Calculated properties

Pd2Al3 in P-3m1, 0.2 at.% excess Pd by RPBE + dilute-defect thermodynamics (remark: the same calculation in r2SCAN missed its lab check on diffusion in compounds; a lower path may exist) => effective activation energy at 300 °C of diffusion by the Pd vacancy, formation plus migration (along c) 3.52 eV, effective activation energy at 300 °C of diffusion by the Al antisite-vacancy pair, formation plus migration (along c) 4.82 eV, effective activation energy at 300 °C of diffusion by the Pd antisite-vacancy pair, formation plus migration (along c) 3.47 eV, effective activation energy at 300 °C of diffusion by the divacancy, formation plus migration (along c) 3.91 eV, effective activation energy at 300 °C of diffusion by the Pd interstitial, formation plus migration (along c) 4.11 eV